{"formula": "Mo interface diffusion at the Rh(111) ∥ α-Al2O3(0001) CSL interface (Al-terminated)", "case": "commensurate 3:1 interface supercell, rotated 30°, Al2O3 strained -2.2%/-2.2%", "xc": "DFT (PBEsol)", "remark": "the same calculation in r2SCAN missed its lab check; an idealized interface; the cell's two interfaces act on each other across the thin layer", "energy of substitutional Mo above the most favourable Mo configuration there [eV]": 0.00, "relative energy of the substitutional Mo–vacancy pair on Rh sites, referenced to the most stable Mo state there [eV]": 0.84}